[DFT (r2SCAN)] Ni5Pt6Co(010) slab (Cmmm), 11.4 Å thick film: work function = 5.21 eV
[r²SCAN+SOC] β-SnLi(001) slab, 10.7 Å thick film: work function = 3.84 eV